* electron-impact dissociative attachment of RuCl2(CO)3 gas forming RuCl(CO)3 and Cl⁻: ωB97M-V//ωB97X-D3(BJ) (remark: not checked against measurements) thermodynamic threshold (T = 0 K) -0.70 eV
* diffusion of the B interstitial or interstitialcy along the Σ5 (210)[001] symmetric tilt grain boundary in diamond-cubic Si, defect charge 0: DFT (r2SCAN) (remark: not checked against measurements) E_seg vs. the same defect in bulk Si (negative = bound) -1.16 eV
* solution-phase Ge–H scission by HF (germanium model cluster Ge(GeH3)F2–H, water as solvent), 1 M etchant, 3 more waters treated explicitly, associative channel: B3LYP-D4/C-PCM (remark: this method missed its lab check; ωB97M-V's barriers for Ge and SiGe are far above those from measured etch rates) free energy rise between the two structures that determine the ωB97M-V barrier (25 °C) 121.2 kJ mol⁻¹
* perovskite BaTiO3 with 1 Ti replaced by Sn in a supercell of 8 formula units, fully relaxed, space group R3m, pseudocubic a ≤ b ≤ c, single-domain response at constant strain, 0 K: r²SCAN+rVV10 with PBEsol's Born charges and ε∞ (remark: this method missed its lab check; the cell is polar, so this may be a frozen ferroelectric's response) εr along c between E = −1 and +1 MV/cm 40.9, change in c-axis polarization on applying 1 MV/cm along c with the stiffer polarity 3.08 μC/cm², stored energy per unit volume at 1 MV/cm applied along c in the stiffer sense 1.50 J/cm³, polarization change ΔP from 0 to 1 MV/cm along the softer of the ±c directions 3.99 μC/cm², stored energy density W at E = 1 MV/cm (E ∥ c, softer sense) 2.11 J/cm³
* the Sc adatom on Al/Sc-terminated L12 Al3Sc(211), ideal cut, lowest-energy termination: DFT (r2SCAN) (remark: this method missed its lab check on pure metals' adatoms; a lower path may exist; uses lower magnetic states in which it wasn't relaxed) migration energy perpendicular to [01-1] 1.49 eV, activation energy for diffusion perpendicular to [01-1] (formation + migration), stoichiometric crystal at 300 °C 2.88 eV, saddle-point energy for migration across [01-1] relative to the path's lowest metastable state 1.36 eV
* h-BN [P63/mmc], S on N's site: hybrid DFT (HSE06) (remark: this method missed its lab check on levels) PL FWHM (300 K, hole capture, initial charge 0) 0.59 eV
* vacuum-separated HfO2 (100) slab containing 6 cation layers and constructed from the monoclinic structure (space group P21/c), 1 NH3 adsorbed on each surface per 27 Å² cell: r²SCAN+rVV10 (remark: not checked against measurements; sensitive to the arrangement of H; the k-mesh can miss a band edge) χ (bulk CBM, two-surface average) 1.29 eV
* clean W(110), reaction Ru(EtCp)(NC4H4) → Ru(EtCp)* + NC4H4* (Ru(EtCp)(NC4H4) = (ethylcyclopentadienyl)(pyrrolyl)ruthenium), cell footprint 1.13 nm², gas pressure set to 10 Pa: transition-state theory on r²SCAN+rVV10 (remark: this method missed its lab check on sticking probabilities; a higher saddle may lie on the way; crowded by its periodic images; the adsorbed molecule has a nearly broken bond) log10 of the prefactor of the reaction from the adsorbed state in s⁻¹ at 250 °C 13.2, common logarithm of the forward reaction rate coefficient (per second, from the adsorbed state) at 250 °C -0.2
* c-In2O3, pair made of a substitutional magnesium impurity at the indium site and an oxygen vacancy, charge +2, spin 1/2, on the In site with 6 O at a mean 2.19 Å, about C1 symmetry, nucleus: O with 1 Mg at 2.03 Å and 3 In at 2.19 to 2.36 Å, 2.44 Å from the atom with the most spin: hybrid DFT (HSE06) isotropic part of the ¹⁷O hyperfine tensor -44.1 MHz, b(¹⁷O) in A∥ = a + 2b -48.2 MHz, oxygen-17 quadrupole coupling constant (QCC) -4.38 MHz, asymmetry of the EFG tensor 0.45, net unpaired spin inside the atomic Voronoi polyhedron 0.297 electrons, atomic s spin population ρs (PAW sphere) 0.008 electrons
* amorphous indium gallium zinc oxide with an atomic ratio of In:Ga:Zn = 2:1:3, Zn atom (neighbours O at 1.90, 1.96, 1.99 and 2.02 Å; nearest metal Zn at 2.83 Å), undefected host, quenched structure no. 2: r²SCAN ΔSCF (remark: not checked against measurements; a learned potential made the glass) Zn 2p BE shift vs. mean Zn BE of the defect-free film 0.06 eV
* *CH3CHC(O)CHCHCHC → *CH2CHC(O)CHCHCHC + *H over Rh(111): r²SCAN+rVV10//rev-vdW-DF2 (remark: not checked against measurements; the slab's lower magnetic state isn't used) surface reaction energy ΔE, each adsorbate in its own cell -0.24 eV
* orthorhombic LaZn2 [Imma, No. 74], after r2SCAN structural relaxation, unit cell with a < c < b: hybrid DFT (HSE06) average Fermi velocity 4.66 ×10⁵ m/s
* cubic BP [F-43m, No. 216], shifted antiphase boundary (APB) on the (110) plane, image separation of 30 Å: TASK on r²SCAN geometries (remark: not checked against measurements) calculated reference band gap, defect-free bulk 1.479 eV
* rutile TiO2 [P42/mnm], interstitial Cr: DD-RSH-CAM (remark: a lower state may be missing; less sure for a partly filled d or f shell; this method missed its lab check) trap level Et − Ev (4+/3+) 1.06 eV, trap depth Ec − Et (4+/3+) 3.02 eV, trap level Et − Ev (3+/0) 3.51 eV, trap depth Ec − Et (3+/0) 0.56 eV
* Ca and Si co-doped wurtzite AlN (16.7% and 16.7% of cation sites, respectively), (0001) film, equibiaxial strain -2%, one SQS realization, cell contents Al32Ca8Si8N48: DFT-LDA (remark: not checked against measurements) piezoelectrically stiffened longitudinal sound velocity along the c axis 10.00 km s⁻¹
* tetragonal BaAg2As2 [I4/mmm, No. 139], r2SCAN lattice parameters and atomic positions: LAK + Boltzmann transport with a constant mean free path (remark: not checked against measurements) orbital magnetoresistance with the field perpendicular to the current (three-axis average, field × mean free path = 100 T nm) 2.1 %, orbital magnetoresistance with the field perpendicular to the current (three-axis average, field × mean free path = 1000 T nm) 80 %, relative resistivity change from orbital motion in a longitudinal magnetic field, averaged over three axes at Bℓ = 100 T nm 0.42 %, relative resistivity change from orbital motion in a longitudinal magnetic field, averaged over three axes at Bℓ = 1000 T nm 7.3 %
* Mo(110)-(2×1) with 0.5 ML of O in threefold hollow sites, Al atom (in AlCl2; bonded to 2 Cl, and to 2 O of the surface) of reacted AlCl3 (split into AlCl2 (on O) and Cl (on Mo)), coverage 0.89 × 10¹⁴ cm⁻²: PBEsol ΔSCF on r²SCAN+rVV10 geometries (remark: its lab check passed, but had no case like this; its calibration, in a metal, may not carry over; other products may be lower) Al 2p3/2 core-level binding energy relative to EF (calibrated against one experimental peak) 74.48 eV
* Sn at the Rh(111)/α-Al2O3(0001) coincidence interface with Al-terminated α-Al2O3, solute on the most compressed Rh site, one per 0.75 nm², 3:1 cell match, 30° rotation, Al2O3 strain -2.2% and -2.2%: DFT (r2SCAN) (remark: not checked against measurements; an idealized interface, with no sites tried inside the Al2O3; the cell's two interfaces act on each other across the thin layer; a lower structure may exist; a lower, rearranged form isn't counted; the host has moments that may be an artifact) E_seg relative to a substitutional site in bulk Rh (negative if bound) -0.08 eV
* OH-terminated α-cristobalite SiO2(101) bearing 4.9 single Si–OH groups per square nanometer, surface Si atom (bonded to 4 O; 1.4 Å below the surface's top heavy atom; one of 4 alike): r²SCAN+rVV10 smallest bonded Si–O distance 1.62 Å, distance from Si to its farthest bonded O neighbor 1.63 Å
* SiO2 on fully strained Si0.75Ge0.25(110) (a∥ = a_Si), Si dangling bond (backed by three Si, a centre of the Pb family) near the interface, 0.9 Å into the Si0.75Ge0.25 from interface 1, total charge +1, reaction: Si-H + H in a bond of the channel → bare Si + H2: hybrid DFT (HSE06) (remark: one path at one site in one model; this method missed its lab check) EIS relative to isolated DB⁰ + H2(g) + h⁺ at the Si0.75Ge0.25 VBM -0.17 eV, ETS relative to isolated DB⁰ + H2(g) + h⁺ at the Si0.75Ge0.25 VBM 0.76 eV, FS energy vs. bare neutral DB, H2(g) and a hole at the Si0.75Ge0.25 VB edge 0.18 eV
* aqueous cleavage of the B-O bond of [B(OH)F2-OSiH3]⁻ (a cluster model of borosilicate glass) by water (helped by H3PO4), 3 additional explicit water molecules, 1 M etchant, dissociative pathway: ωB97M-V/SMD//B3LYP-D4 (remark: this method missed its lab check) G(reactant complex) − G(separated reactants) at 25 °C 6.9 kJ mol⁻¹, Gibbs energy of the first transition state relative to the separated reactants (B-O breaks and H transfer, 25 °C) 69.3 kJ/mol, Gibbs free energy of the intermediate (bond cleaved, nothing in its place) relative to the separated reactants at 25 °C 59.2 kJ mol⁻¹, product-complex free energy at 25 °C, referenced to the free reactants 13.6 kJ mol⁻¹
* a-SiCN:H (39 at.% H, Si36N22C28H54), reaction Si-H + H2 → Si-H + H2 of one molecule with one Si-H bond, one 1.46 Å bond chosen for a low-energy final state, first coordination shell 1 H + 3 N around the attacked Si and 1 Si around the leaving H: r²SCAN on r²SCAN+rVV10 geometries (remark: not checked against measurements; the glass is a bond-switching model) energy of the pre-reaction complex relative to the gas-phase molecule and the bare glass 0.07 eV
* Al-doped polar orthorhombic (Pca2_1) Hf0.5Zr0.5O2 with Al on 6.25% of cation sites, compensating vacancies on 1.56% and uncompensated vacancies on 1.56% of the O sites, relaxed lattice parameters and positions (zero stress), one Hf15Zr15Al2O62 SQS, no configurational averaging: DFT-LDA (remark: not checked against measurements) tr(ε^S)/3 (static, relative) 24.0, direction-averaged optical permittivity 5.51, static dielectric constant for E ∥ a (long axis), clamped cell 20.6, εb at fixed strain (static) 25.2, clamped static relative permittivity along the polar axis c 26.2
* zinc-blende InP [F-43m], Si on P's site, net spin 1 μB at charge 0 and 0 μB at charge -1: DD-r²SCAN (remark: from an extrapolated curve; such barriers missed their lab check, and real ones can be far lower) classical electron capture barrier at charge 0 from the configuration coordinate diagram 0.91 eV, classical hole capture barrier at charge -1 from the configuration coordinate diagram 0.07 eV, Marcus activation energy for hole capture by the defect in charge state -1 0.04 eV